| Compound | Symmetry | Theory | Density of states within about 0.2 eV of the Fermi level [states/eV per atom] |
|---|---|---|---|
| Ti2AgCuAl2 | P-6m2 | r2SCAN+SOC | 0.911 |